DFT results

La5BiSb4 (No. 166); HSE06 hybrid DFT; computed VBM–CBM gap: 0.00 eV
NiMo2Re2S8 (Imm2); HSE06 hybrid DFT; computed VBM–CBM gap: 1.59 eV
CoF3 (No. 12); r2SCAN+U+rVV10; computed VBM–CBM gap: 2.60 eV
SrPd2AsP (No. 107); r2SCAN meta-GGA; computed VBM–CBM gap: 0.00 eV
FeAl2O4 (No. 74); HSE06 hybrid DFT; computed VBM–CBM gap: 3.15 eV
Tl2GeSe2S (C2/m); HSE06 hybrid DFT; computed VBM–CBM gap: 1.78 eV
YCrSeO6 (No. 163); HSE06 hybrid DFT; computed VBM–CBM gap: 3.81 eV
K2TiOSe2 (No. 12); HSE06 hybrid DFT; computed VBM–CBM gap: 3.00 eV
C12H12N10NiO4S2 (P-1); HSE06 hybrid DFT; computed VBM–CBM gap: 3.56 eV
C16H12BrNO (No. 2); HSE06 hybrid DFT; computed VBM–CBM gap: 3.63 eV
BiInBr4 (C2/c); r2SCAN+rVV10; computed VBM–CBM gap: 2.06 eV
K9Fe2O7 (No. 198); HSE06 hybrid DFT; computed VBM–CBM gap: 3.08 eV